Within Boltzmann equation in r2SCAN, CeHfTaO6 (P312) (temperature: 300) (remark: without scattering by spins) is found to have a directionally averaged lattice thermal conductivity κ$_{L}$ at room temperature from the r2SCAN phonon BTE of 5.67 W/(m·K), a lowest directional κ$_{L}$ at room temperature (r2SCAN) of 4.60 W/(m·K) and a ratio of maximum to minimum directional lattice thermal conductivity at room temperature from the Boltzmann transport equation with the r2SCAN functional of 1.34. AlSi$_{2}$P (R3m) (temperature: 300, grain: 20) was studied in Boltzmann equation in r2SCAN+rVV10, where its directionally averaged lattice thermal conductivity κ$_{L}$ at room temperature from the r2SCAN phonon BTE equals 89.63 W/(m·K), its smallest principal value of the lattice thermal conductivity tensor at room temperature from the Boltzmann transport equation with r²SCAN equals 79.01 W/(m·K), its ratio of maximum to minimum directional lattice thermal conductivity at room temperature from the Boltzmann transport equation with the r2SCAN functional equals 1.20, its average phonon broadening relative to mode frequency at room temperature from the BTE with the r2SCAN functional equals 0.32 %, its fractional contribution of intermode tunnelling to κ$_{ph}$ at room temperature from the phonon Boltzmann equation in r2SCAN equals 0.55 % and its r²SCAN+rVV10 κ$_{l}$,avg at room temperature and grain size d = 20 nm equals 12.59 W/(m·K).